Crystal & Space group & Case & Functional & e²qQ/h for ⁶⁹Ga [MHz] & Integrated spin magnetization in the atom's Voronoi volume [electrons] \\
\hline
wurtzite GaN & P63mc & As on N's site next to P on N's site, charge +1, spin 1/2, about C1 symmetry, nucleus: Ga with 3 N at 1.92 to 1.93 Å and 1 P at 2.28 Å, 5.04 Å from the atom with the most spin & PBEsol on HSE06 geometries & 21.1 & 0.052 \\